triclinic C28H26Mn2N4O10 (#2)
functional: r2SCAN+rVV10
Mn magnetic moment: 4.06 μB

C16H40CuN14 (I4/m)
functional: r2SCAN+rVV10
Cu magnetic moment: 0.52 μB

Sr2CaPd7Pt2 (R-3m)
functional: DFT (r2SCAN)
Pt magnetic moment: 0.16 μB

CuAs2O4 (P42/mbc)
functional: DFT (r2SCAN)
Cu magnetic moment: 0.69 μB

rhombohedral La6TcO12 (#148)
functional: DFT (r2SCAN)
Tc magnetic moment: 0.56 μB

tetragonal Ti5Mn4Fe (#123)
functional: DFT (r2SCAN)
Fe magnetic moment: 1.55 μB

hexagonal YMn6Ga2Sn4 (#191)
functional: DFT (r2SCAN)
Y magnetic moment: -0.23 μB
Mn magnetic moment: 3.70 μB
Ga magnetic moment: -0.14 μB

orthorhombic Fe3Pt (#63)
functional: DFT (r2SCAN)
Pt magnetic moment: 0.51 μB
expt.: Fe3Pt (ordered fcc, Pm-3m): ordered moment 0.5 μB (for Pt)

NaAg2ZnF6 (P21/c)
functional: DFT (r2SCAN)
Ag magnetic moment: 0.32 μB

monoclinic CaAg2PbCl8 (#10)
functional: r2SCAN+rVV10
Ag magnetic moment: 0.11 μB

orthorhombic CuZrTiSe4 (#74)
functional: DFT (r2SCAN)
Zr magnetic moment: 0.08 μB
Ti magnetic moment: 0.72 μB

monoclinic Sr2UAmO6 (#14)
functional: r2SCAN+U
U magnetic moment: 0.95 μB
Am magnetic moment: 5.36 μB

hexagonal FeCo5Ge3 (#193)
functional: DFT (r2SCAN)
Fe magnetic moment: 2.84 μB

Mn2Pt9In (P4/mmm)
functional: DFT (r2SCAN)
Mn magnetic moment: 4.06 μB

tetragonal FeAgGa (#129)
functional: DFT (r2SCAN)
Fe magnetic moment: 2.55 μB
Ga magnetic moment: -0.05 μB

tetragonal Sr2MnPt3Sb4 (#115)
functional: DFT (r2SCAN)
Mn magnetic moment: 4.08 μB